Calculated properties

Crystal; Case; Functional; Remark; Result
single phosphorus atom on a suspended single-layer 1H-WS2 membrane with one sulfur atom missing from its upper side; -; rev-vdW-DF2 on r²SCAN+rVV10 geometries; "r2SCAN+rVV10 missed the one such barrier measured; bonds of the sheet break open; new bonds form within the sheet; a lower path may be missing; the atom probably desorbs more easily than it passes; partly strain, at r2SCAN+rVV10's lattice constant"; "penetration barrier from the upper side, relative to the initially adsorbed state 6.56 eV; below-to-above crossing barrier from the landing site 2.77 eV"
one Sc atom on free-standing monolayer 1H-MoSe2 with two Se vacancies, one in each face and as close as they can be; -; r²SCAN+rVV10; "not checked against measurements; leaving the opening costs more"; through-sheet diffusion barrier from where the atom lands 2.16 eV
one Se atom on free-standing monolayer h-BN, 21.8° tilt grain boundary (pentagons and heptagons, B–B bonds); the relaxed defect's faces differ, one named the top side; HSE06-D3(BJ) on r²SCAN+rVV10 geometries; "r2SCAN+rVV10 missed the one such barrier measured; bonds of the sheet break open; the atom probably desorbs more easily than it passes; partly strain, at r2SCAN+rVV10's lattice constant"; "penetration barrier from the upper side, relative to the initially adsorbed state 5.64 eV; below-to-above crossing barrier from the landing site 4.84 eV"
one Cs atom on a free-standing octahedral (1T) PtS2 monolayer missing one S atom from the upper face and a nearest S atom from the lower face; -; RPBE on r²SCAN+rVV10 geometries; "not checked against measurements; the empty opening is metastable"; through-sheet diffusion barrier from where the atom lands 5.08 eV
one Nb atom on a free-standing octahedral (1T) TiS2 monolayer missing one S atom from the upper face and a nearest S atom from the lower face; -; RPBE on r²SCAN+rVV10 geometries; "not checked against measurements; the empty opening is metastable; a trap on the path costs more to leave; assumes that the spin changes freely"; through-sheet diffusion barrier from where the atom lands 0.64 eV